Calculated properties

CaC2-II (C2/c) by r²SCAN -> average Ca-site bond length (10 nearest neighbors) 2.790 Å
CaLaN4 (C2, monoclinic) by r²SCAN -> average Ca-site bond length (10 nearest neighbors) 2.631 Å